First-principles data

* gallium nitride, Sc_Ga–Be_i pair, charge +2, Cs symmetry, local vibrational mode: the highest of 7, mainly a stretch of N-Be: HSE06 at r²SCAN's lattice ω_harm 922 1/cm
* otherwise H-covered Si(110), reaction PH2* + H* → PH* + H2(g) (elimination from an adsorbed fragment; the group's H leaves with the other site's H) at two bonded surface atoms (Ge-PH2 and Ge-H), 1.25 nm² cell: r²SCAN+rVV10 (remark: not checked against measurements) activation energy Ea 2.08 eV, effective activation barrier E_eff (maximum height of any state above any preceding state, desorption included) 2.08 eV
* c-boron nitride, B_N, N↑ − N↓ equivalent to 0 μB at q = +4 and 1 μB at q = +3: hybrid DFT (HSE06) (remark: one charge is never the lowest (negative U); an unsure charge correction) generalized coordinate change ΔQ, charge states +4/+3 1.89 amu^½ Å, largest shift in atomic position between the relaxed +4 and +3 charge states 0.37 angstrom
* hydroxylated wurtzite ZnO(0001), with 5.6 bridging OH per nm², C atom (bonded to O and Mo, and to O of the surface) of intact adsorbed Mo(CO)6, coverage 0.92 per nm²: r²SCAN ΔSCF on r²SCAN+rVV10 geometries (remark: not checked against measurements; the slab has an unscreened polarization field; a bond of the surface opens; less sure, as electrons probably drifted into a level that the hole pulls down) C 1s binding energy shift referenced to the C bonded to O and Mo in gas-phase hexacarbonylmolybdenum -3.69 eV, final-state (screening) part of the C 1s shift (relative to C bonded to O and Mo in gaseous hexacarbonylmolybdenum) -1.48 eV
* individual Sr atom on a free-standing 1H-MoSe2 membrane with a single-atom Mo vacancy, where the adatom comes to rest: r²SCAN+rVV10 (remark: this method missed its lab check) distance from the sheet's mid-plane 3.49 angstrom
* Mo(110) with one threefold-site O atom per two top-layer Mo atoms (2×1 periodicity), C atom (in C5H7O2; bonded to O and 2 C; one of 2 alike) of reacted acetylacetone (enol) (split into C5H7O2 (on Mo) and H (on Mo)), surface concentration Γ = 0.89 nm⁻²: r²SCAN ΔSCF on r²SCAN+rVV10 geometries (remark: not checked against measurements; other products may be lower) core-level C 1s binding-energy shift (relative to C bonded to O and 2 C in gaseous Hacac, C-O 1.25 Å, C-C 1.43 to 1.50 Å, after adding the adsorbate-free surface's work function) -2.36 eV, initial-state part of the C 1s shift (relative to C bonded to O and 2 C in gaseous Hacac, C-O 1.25 Å, C-C 1.43 to 1.50 Å, after adding the adsorbate-free surface's work function) 1.79 eV, final-state (screening) part of the C 1s shift (relative to C bonded to O and 2 C in gaseous Hacac, C-O 1.25 Å, C-C 1.43 to 1.50 Å, after adding the adsorbate-free surface's work function) -4.15 eV
* wurtzite AlN [P63mc], B on Al's site next to Ge on Al's site, charge -1, Cs symmetry: DFT (r2SCAN) length of the shortest B–N bond at the defect center 1.383 angstrom, total spin moment m_spin 0 Bohr magnetons
* F-terminated m-HfO2(-111) (18.3 F nm⁻²), surface F atom (bonded to Hf, and to Al of the adsorbate; 0.1 Å above the adsorbate-free surface's top heavy atom) beside intact adsorbed AlMe3, surface concentration Γ = 0.76 nm⁻²: r²SCAN ΔSCF on r²SCAN+rVV10 geometries (remark: its lab check passed, but had no case like this; the surface is metastable, as it has a lower form; partly dissociated, with a bond stretched by over 18%; at best metastable, as a reacted form is lower; a bond of the surface opens) BE(F 1s) relative to E_vac of the surface prior to adsorption (single-line experimental calibration) 693.12 eV
* tungsten disilicide [I4/mmm, tetragonal], Re diffusion by exchange with a vacancy, substituting for W, as a complex with a vacant W site: RPBE on r²SCAN geometries (remark: not checked against measurements; may not be converged with the cell's size; a structure wasn't relaxed in its final electronic state) impurity–vacancy binding energy (positive if attractive) 0.13 eV
* Σ7(321)[-111] symmetric tilt GB of CsCl-type RuAl with Cu replacing Al, areal solute density 3.0 atoms/nm²: PBEsol + Landauer transport (remark: the same calculation in r2SCAN missed its lab check on pure metals' clean boundaries; may not be converged) change in specific resistance relative to the clean grain boundary -0.050 fΩ m², specific resistance (resistance × area) 1.02 fΩ m², electron reflection coefficient R (mean) 58.3 %, Landauer–Büttiker conductance per unit area 0.5715 ×10¹⁵ S/m²
* Si on Al's site near the interface of amorphous Al2O3 on amorphous InGaZn4O7, 2.0 Å into the amorphous Al2O3 from interface 1, at a site bonded to 4 O: DFT (r2SCAN) (remark: one site in one model; shallow levels aren't counted) stable defect charge from VBM to CBM of amorphous InGaZn4O7 1 e
* (10-10) α-quartz SiO2 bearing 7.6 vicinal OH groups per nm², etch step (*O)3Si(OH) + HF(g) + NH3(g) → (*O)3SiF + H2O(g) + NH3(g) (HF replacing OH, with NH3 as the proton's relay), supercell cross-section 1.31 nm²: r²SCAN+rVV10 HOMO level of the slab before the etch step (E_vac = 0) -8.50 eV, E_LUMO − E_vac of the slab before reaction -2.06 eV, top of the slab's occupied states relative to vacuum at the end of the step, with any evolved gas removed -8.36 eV, E_LUMO − E_vac of the slab (after the step, any gaseous product desorbed) -2.06 eV
* pristine TiN (100) facet, Ti atom (in Cl3Ti; bonded to 3 Cl, and to N and Ti of the surface) of the adsorbed product of the step TiCl4 → TiCl3* + Cl*, surface concentration Γ = 0.86 nm⁻²: RPBE ΔSCF on r²SCAN+rVV10 geometries (remark: its lab check passed, but had no case like this; not fully relaxed in its magnetic state; the product may have lower forms; less sure for a transition metal in a compound) ΔEB(Ti 2p3/2) relative to the substrate line -0.62 eV
* Al(CH3)2Cl2 adsorbed on Al-terminated D023-ZrAl3(110): rev-vdW-DF2 nearest surface Al distance from adsorbate Cl 2.40 angstrom, internal Al-C bond length of the adsorbate 1.95 angstrom, internal Al-Cl bond length of the adsorbate 2.32 angstrom
* osmium monosilicide [Pm-3m, cubic], freestanding (111) thin film (t = 0.76 nm), 9-atomic-layer slab, Si termination on both surfaces, 300 K, current ∥ [1-21]: PBEsol on rescaled r²SCAN geometries (remark: not checked against measurements) Sharvin conductance per width GSh/W at a Fermi-level offset of -0.2 eV 8.05 G₀/nm, Sharvin conductance per width GSh/W at a Fermi-level offset of -0.1 eV 6.84 G₀/nm, Sharvin conductance per width GSh/W at a Fermi-level offset of +0.1 eV 5.69 G₀/nm, Sharvin conductance per width GSh/W at a Fermi-level offset of +0.2 eV 4.21 G₀/nm
* GaAlSb2 [P-4m2], Rh on Ga's site, an ordered alloy, with the pure elements as reservoirs: rev-vdW-DF2 with HSE06 band edges (remark: a lower state may be missing; not checked against measurements) formation energy for EF in the middle of the band gap 1.49 eV, energetically most favorable charge state, Fermi level halfway between VBM and CBM 0.00 e
* fourth transition state in the aqueous cleavage of the Si-N bond of Si(NH2)2(OH)-N(SiH3)2 (a cluster model of silicon nitride) by HF with H3PO4, 3 further explicit waters, etchant at 1 mol/L, its parts already together, associative path; at this point: Si-O breaks: ωB97M-V/SMD//B3LYP-D4 Si-N WBO (bond to leaving group) 0.72, intrinsic atomic orbital (IAO) charge on the Si center 1.84 e, intrinsic atomic orbital (IAO) charge of the departing nitrogen -1.34 e
* H interstitial in amorphous In-Hf-Zn-O (In:Hf:Zn = 3:1:2), structure 6, 145 atoms per cell: r²SCAN + transition-state theory (remark: a learned potential made the glass; not checked against measurements) H/D diffusivity ratio, DH/DD, at 100 °C 2.0, H/D diffusivity ratio, DH/DD, at 200 °C 1.7, H/D diffusivity ratio, DH/DD, at 300 °C 1.6, H/D diffusivity ratio, DH/DD, at 400 °C 1.5
* diamond cubic Si [Fd-3m], As on Si's site next to Te on Si's site, net spin 1 μB at charge +2 and 0 μB at charge +1: DD-r²SCAN (remark: it has rearranged away from the named sites; the pair isn't bound at some charges; other motions may carry the capture; one vibration describes it poorly; such barriers missed their lab check, and real ones can be far lower) activation barrier for capture of an electron at charge +2, Marcus model 0.38 eV
* Mg/Ta co-substituted ZrO2 (monoclinic, P21/c) with cation fractions of 6.25% and 12.5%, respectively, fully relaxed Zr26Ta4Mg2O64 supercell, one special quasi-random structure: HSE06 on r²SCAN+rVV10 geometries (remark: not checked against measurements) calculated band gap (counting any defect levels) 5.01 eV
* C-type yttrium oxide, Al_Y–V_O pair, charge -2, on the Y site with 6 O at 2.25 to 2.33 Å, atom: O with 1 Al at 1.83 Å and 3 Y at 2.28 to 2.39 Å, 1.8 Å from the defect: PBEsol ΔSCF on r²SCAN geometries (remark: such values missed their lab check) change in oxygen 1s binding energy from its perfect-crystal value -0.30 eV
* hexagonal lanthanum oxide [P-3m1, trigonal], Cr_La, N↑ − N↓ equivalent to 3 μB at q = 0 and 4 μB at q = -1: HISS (remark: one vibration describes it poorly; such values missed their lab check) electron–phonon coupling strength (Huang–Rhys factor) in charge state 0, from the geometry of charge state -1 47, ħω_eff, charge state q = 0, along the 0/-1 configuration coordinate 36 meV, electron–phonon coupling strength (Huang–Rhys factor) in charge state -1, from the geometry of charge state 0 78, ħω_eff, charge state q = -1, along the 0/-1 configuration coordinate 24 meV
* In-Zn-O in the amorphous phase (In:Zn at. ratio 1:3), O atom (bonded to 1 In and 3 Zn at 2.00 to 2.15 Å), defect-free quenched configuration #7: DFT (r2SCAN) (remark: such values missed their lab check; a learned potential made the glass) ¹⁷O QCC (C_Q) 3.44 MHz, asymmetry parameter η of the electric field gradient tensor 0.44
* β-gallium oxide [C2/m, monoclinic], Cd_Ga, on Ga bonded to 6 O at 2.00 Å on average, magnetization 1 μB per cell at charge 0 and 0 μB per cell at charge -1: DFT (r2SCAN) (remark: from an extrapolated curve; such barriers missed their lab check, and real ones can be far lower) activation barrier for capture of an electron at charge 0, Marcus model 1.83 eV